Calculated properties

TiN/HfO2 (1.8 nm)/SiO2 (0.7 nm) gate stack with 1 Al and 1 Zr in the cap plane, 3 vacancies in the oxygen plane and 4 vacancies in the contact plane | DFT (PBEsol) | ideal work of separation: 9.69 J/m2
(Be, Y)-codoped Σ11 (113) Ag GB | Our DFT code (PBE) | ideal work of separation: 1.59 J/m2 | eGB: 0.850 Å
Zr3Si5/Si interface with 1/3 ML Ga in plane 1 and a doping concentration of 3 × 10²⁰ cm⁻³ | Our DFT code (LDA) | ideal work of separation: 2.82 J/m2 | EF depth into the slab bands: 0.0038 eV | log10 of the n-type contact resistance-area product: -9.40 Ω cm² | log₁₀(p-type contact resistivity ρc): -8.57 Ω cm²
TaC on 1.8 nm HfO2 and 0.7 nm SiO2, oxygen plane with 3 N | PBEsol rigid separation | ideal work of separation: 7.13 J/m2
B-doped Cu Σ5(100) twist grain boundary | VASP (PBEsol) | ideal work of separation: 3.30 J/m2 | solute segregation energy ΔE_seg: -1.80 eV per solute | E_seg of the least bound solute: -1.80 eV | eGB: 0.427 Å
CoSi2 on Si, type B, doped to 2 × 10²⁰ cm⁻³ | DFT (PBEsol) | ideal work of separation: 3.16 J/m2 | EF depth into the slab bands: 0.00 eV
Ru (10-12) twin with Be | DFT (PBE) | ideal work of separation: 5.33 J/m2 | Rice–Wang embrittling potency: 0.193 eV per solute | E_seg of the least bound solute: -1.10 eV | eGB: 0.314 Å
2.4 nm HfO2 film on 0.5 nm SiO2 with a top electrode of HfN and 3 C in the oxygen atomic layer | PBEsol rigid separation | ideal work of separation: 9.15 J/m2
Y3Si5 on Si, doped to 3 × 10²⁰ cm⁻³ | DFT (PBE) | ideal work of separation: 2.64 J/m2
1.8 nm HfO2 film on 0.4 nm SiO2 with a top electrode of MoC and 3 N in the oxygen atomic layer | DFT (PBE) | ideal work of separation: 6.05 J/m2
Σ5(210) gold bicrystal with two calcium atoms at the interface | DFT (PBE) | ideal work of separation: 1.63 J/m2 | solute segregation energy ΔE_seg: -0.789 eV per solute | E_seg of the least bound solute: -0.592 eV | eGB: 1.74 Å
A-type NiSi2/Si (Pd first, 1/3 Al in plane 1, doping 2.5 × 10²⁰ cm⁻³) | DFT (PBEsol) | ideal work of separation: 2.29 J/m2
type-A PtSi2/Si interface with a doping concentration of 2.5 × 10²⁰ cm⁻³ | DFT (PBEsol) | ideal work of separation: 2.38 J/m2
Sc3Si5-contacted silicon at a doping level of 3×10²⁰/cm³ | DFT (PBEsol) | ideal work of separation: 2.73 J/m2
Ca/MgS(2 ML)/InP(110) | DFT (PBEsol) | ideal work of separation: 1.15 J/m2
TiC/1.8 nm HfO2/0.7 nm SiO2 gate stack with 3 N in the O layer and 4 Al in the contact atomic layer | DFT (PBE) | ideal work of separation: 5.86 J/m2
Σ5(210) Ir bicrystal with Be and Zr at the boundary | DFT (PBE) | ideal work of separation: 4.88 J/m2 | solute segregation energy ΔE_seg: -1.50 eV per solute | Rice–Wang embrittling potency: -0.260 eV per solute | E_seg of the least bound solute: -1.68 eV
La on 3-plane ZnSe on Ge(110) | DFT (PBEsol) | ideal work of separation: 1.09 J/m2
HKMG stack (ZrN gate, 1.8 nm HfO2, 0.7 nm SiO2 interlayer) with 1 Zr at the cap plane, 3 atom(s) missing from the O plane, 4 missing from the contact plane and 1 C present in the second plane | PBEsol rigid separation | ideal work of separation: 8.75 J/m2
2.6 nm HfO2 film on 0.5 nm SiO2 with a top electrode of WC and 2 C in the oxygen atomic layer | PBEsol rigid separation | ideal work of separation: 7.75 J/m2
Σ5(210) Cu bicrystal with B and Nb at the boundary | Our DFT code (PBE) | ideal work of separation: 3.09 J/m2 | solute segregation energy ΔE_seg: -1.60 eV per solute | eGB: 0.945 Å
BO2-terminated Pt/BaZrO3 interface at −0.5% strain with an interlayer of Ru and with Ca and Ti in the interfacial region of the oxide | DFT (PBEsol) | ideal work of separation: 3.84 J/m2
junction with 1 atomic layers of BeTe sandwiched between Ti and Si(110) | DFT (PBEsol) | ideal work of separation: 1.46 J/m2
ruthenium (10-11) twin interface containing beryllium and silicon solutes | VASP (PBEsol) | ideal work of separation: 5.67 J/m2 | Rice–Wang embrittling potency: 0.474 eV per solute | eGB: 0.798 Å